Task: estimate the AM05 result for a neutral Ca vacancy in Ca2Nb3O8 [C2/m] (26-atom cell).
Answer: mean density of states in a window of roughly ±0.4 eV centred on EF 0.146 states/eV per atom

Task: estimate the HSE12s result for Au incorporated on the Ni sublattice in Ru-Ir-Ni-Al compound Ru3IrNiAl5 [No. 99] (sublattice concentration 1/4).
Answer: mean density of states in a window of roughly ±0.4 eV centred on EF 0.255 states/eV per atom

Q: What does DFT (LDA) give for HfTaTe2Se2 [P2/m]?
A: The mean density of states in a window of roughly ±0.4 eV centred on EF is 0.450 states/eV per atom.

Task: estimate the DFT-HSE06 result for a neutral Mg monovacancy (site 4 of 4) in Mg-In-Sn compound Mg7In4Sn [No. 164] (48 atoms per supercell).
Answer: mean density of states in a window of roughly ±0.4 eV centred on EF 0.321 states/eV per atom

Task: estimate the DFT (LDA) result for Sn substituting for Al (site 1 of 6) in RhCu3Al6 [P3m1] (1 in 18).
Answer: mean density of states in a window of roughly ±0.4 eV centred on EF 0.224 states/eV per atom

Q: What does DFT-r2SCAN give for Ga3Al2N3As2 [R3m]?
A: The mean density of states in a window of roughly ±0.4 eV centred on EF is 0.102 states/eV per atom.

Task: estimate the DFT (LDA) result for the scandium cobalt carbide ScCo2C [No. 180].
Answer: mean density of states in a window of roughly ±0.4 eV centred on EF 0.888 states/eV per atom

Q: What does HSE12s give for Mo3As [Pm-3n]?
A: The mean density of states in a window of roughly ±0.4 eV centred on EF is 0.445 states/eV per atom.

Q: What does DFT-PBEsol give for the Cd-Au-In-Sn compound Cd4Au4In3Sn [No. 215]?
A: The mean density of states in a window of roughly ±0.4 eV centred on EF is 0.340 states/eV per atom.

Q: What does DFT-PBEsol give for Sr2Pd6BSi [R-3m]?
A: The mean density of states in a window of roughly ±0.4 eV centred on EF is 0.387 states/eV per atom.

Task: estimate the DFT-PBEsol result for a neutral Ga-on-Al antisite (site 2 of 3) in barium gallium aluminum silicide Ba2GaAl4Si3 [No. 115] (30 atoms per supercell).
Answer: mean density of states in a window of roughly ±0.4 eV centred on EF 0.363 states/eV per atom

Task: estimate the r2SCAN+SOC result for Cs substituting for Ba (site 1 of 2) in NaBa3Ru2O9 [P-3m1] (1 in 6).
Answer: mean density of states in a window of roughly ±0.4 eV centred on EF 0.598 states/eV per atom